Simulation summary

| Crystal | Symmetry | Method | Nearest neighbours (Y–Sc) [Å] | Nearest neighbours (Y–Y) [Å] |
|---|---|---|---|---|
| Y3Sc | Imm2 | r²SCAN | 3.49 | 3.50 |